First-principles data

Compound & System & Method & Remark & Summed spin population Σρ(O) [electrons] & Summed spin population Σρ(Si) [electrons] & Summed spin population Σρ(Y) [electrons] \\
\hline
C-type O$_{3}$Y$_{2}$ & substitutional Si impurity at the Y site, charge 0, spin 1/2, on the Y site with 6 O at a mean 2.28 Å, about C1 symmetry & PBEsol on HSE06 geometries & this charge is never the stable one & 0.39 & 0.01 & 0.60 \\